compound	symmetry	case	theory	remark	result
barium strontium sulfide (Ba2SrS3)	P-3m1	-	r2SCAN	-	computed band gap Eg 2.62 eV
Ta2Pt intermetallic	I4/mmm	(001) facet, 12.7 Å film	TM	doubtful: it includes the strain energy of another functional's geometry	surface energy 3.76 J m-2